Simulation summary

1. SnTa3 in P4/nmm, No. 129: DFT (r2SCAN) magnetization M 0.00 μB per atom
2. AlCuBr4 in Pnma, No. 62: r2SCAN+rVV10 magnetization M 0.00 μB per atom
3. V12WN3 in P-1: DFT (r2SCAN) magnetization M 0.00 μB per atom
4. HfCoN2 in P3m1, No. 156: DFT (r2SCAN) magnetization M 0.00 μB per atom
5. Er6Ge2SiS14 in P3, No. 143: DFT (r2SCAN) (remark: 4f moments left out) magnetization M 0.00 μB per atom
6. AuPt3 in P-3m1, No. 164: DFT (r2SCAN) (remark: the magnetic order is undecided) magnetization M 0.18 μB per atom
7. La3AsN in R-3, No. 148: DFT (r2SCAN) (remark: the magnetic order is undecided) magnetization M 0.31 μB per atom
8. PdNiGe in P6_3/mmc, No. 194: DFT-PBEsol magnetization M 0.00 μB per atom
9. SnPBr in P4_1, No. 76: r2SCAN+rVV10 magnetization M 0.00 μB per atom
10. SeO2 in I4/m, No. 87: r2SCAN+rVV10 magnetization M 0.00 μB per atom
11. LaKCs2F6 in P2_1/c, No. 14: DFT (r2SCAN) magnetization M 0.00 μB per atom
12. Pd3Mg4Sb4 in P-43m, No. 215: DFT (r2SCAN) magnetization M 0.00 μB per atom
13. Si3C in I-42d, No. 122: HSE06+D3 magnetization M 0.00 μB per atom
14. NiLi2O2 in R-3m, No. 166: r2SCAN+U+rVV10 (remark: the magnetic order is undecided) magnetization M 0.08 μB per atom
15. Si2BC2P in Cmc2_1, No. 36: r2SCAN+rVV10 magnetization M 0.00 μB per atom
16. WTi25O53 in C2, No. 5: r2SCAN+U magnetization M 0.00 μB per atom
17. ZnNa2H2Te in Cmc2_1, No. 36: r2SCAN+rVV10 magnetization M 0.00 μB per atom
18. Mg2Zn5AlOF15 in Pmm2: DFT (r2SCAN) magnetization M 0.00 μB per atom
19. Y2ScAlO6 in Cmc21: r2SCAN+rVV10 magnetization M 0.00 μB per atom
20. Zn9Au2Pd6Ir in Cmmm, No. 65: DFT (r2SCAN) magnetization M 0.00 μB per atom
21. Sr3Ge2Si2Te in I-42m, No. 121: r2SCAN+rVV10 magnetization M 0.00 μB per atom
22. NbTaTiC3 in Imm2, No. 44: DFT (LDA) magnetization M 0.00 μB per atom
23. LuBa2Si2O2S4F3 in P4/mmm, No. 123: DFT (r2SCAN) magnetization M 0.00 μB per atom
24. YSi3 in P-6m2, No. 187: r2SCAN+rVV10 magnetization M 0.00 μB per atom